compound & space group & theory & enthalpy of mixing ΔH$_{mix}$ from the I-4 end members Ag$_{2}$HgGeTe$_{4}$ and Ag$_{2}$HgGeS$_{4}$ [meV per atom] \\
\hline
Ag2HgGeTe2S2 & C2 & GGA-PBEsol & 28.54 \\